DFT results

Calculations on AlCr(BO3)2 in R-3 (double counting: following, kelvin: 600) with PBEsol+DMFT at 600 K yield a mean long-time local moment on chromium in dynamical mean-field theory of 3.0 μ_B.
Calculations on rhombohedral sodium hexafluorochromate(III) in R3 (double counting: following, kelvin: 600) with PBEsol+DMFT at 600 K yield a mean long-time local moment on chromium in dynamical mean-field theory of 2.9 μ_B.